We ran transition-state theory on rev-vdW-DF2//r2SCAN+rVV10 on the reaction HfCp(NMe2)3 → C11H22HfN3* + H* (by C-H scission; HfCp(NMe2)3 = (cyclopentadienyl)tris(dimethylamido)hafnium) at a full inhibitor layer of C6H6 (bound by C6H6 → C6H5* + ½ H2; 2.7 per nm²) on clean (110) surface of tungsten (surface cell area 1.48 nm², p = 10 Pa) (remark: not checked against measurements; a product has no bond to the surface, and might desorb; with estimated vibrations) and found that its log kb (base 10, backward reaction, s⁻¹) at 250 °C is 8.3. When the reaction MoCl5 → MoCl4* + Cl* at a full inhibitor layer of pivalic acid (bound by tBuCOOH → C5H9O2* + ½ H2; 3.9 per nm²), less one molecule per cell, on pristine (100) surface of TiN (surface cell area 1.78 nm², p = 10 Pa) is calculated with transition-state theory on optB88-vdW//r2SCAN+rVV10 (remark: not checked against measurements; a product has no bond to the surface, and might desorb; each molecule is taken to wait as the bound ion; with estimated vibrations), the log kb (base 10, backward reaction, s⁻¹) at 400 °C is 5.2. When the reaction RuO4 → RuO3* + O* at a full inhibitor layer of ethanethiol (bound by EtSH → C2H5S* + ½ H2; 6.3 per nm²) on clean (0001) surface of ruthenium (surface cell area 1.57 nm², p = 10 Pa) is calculated with transition-state theory on r2SCAN+rVV10 (remark: not checked against measurements; each molecule is taken to wait as the bound ion; from a constrained structure, not a true saddle; the inhibitors move aside, over an unknown barrier; the rate leaves out the wait in a deeper state, so may be far too fast; the top may be a constrained point on the way into the layer; with estimated vibrations), the log kb (base 10, backward reaction, s⁻¹) at 250 °C is -10.5 and the log10 of the reaction probability at 250 °C is -0.5.